DFT results

Calculations on an O atom (bonded to 2 In, 1 Ga and 1 Zn at 1.90 to 2.28 Å) in amorphous InGaZnO4 generated with a cooling rate of 270 K/ps (pristine, quenched model 8) with r2SCAN with semicore states (remark: such values missed their lab check; a learned potential made the glass) yield a quadrupole coupling C_Q of ¹⁷O of 1.23 MHz.